First-principles data

Task: estimate the r²SCAN shifted to the HSE06 gap result for Gd4VO4Se4 (C2/m).
Answer: calculated offset of the absorption onset above the band gap 0.08 eV, direct absorption edge (α = 10 μm⁻¹) 2.75 eV, direct optical absorption coefficient α at λ = 589 nm 7.5 per μm and ideal solar cell efficiency for a 0.5 μm thick absorber with direct absorption only 23.1 %